DFT results

With DFT-PBEsol, we obtain for O GB diffusion in bcc Ta (along the Σ3(111)[1-10] STGB) (remark: the same calculation in r2SCAN missed its lab check) an energy difference between substitutional O and the most stable state of O there of 0.55 eV and an energy difference between interstitial O and the most stable state of O there of 0.00 eV.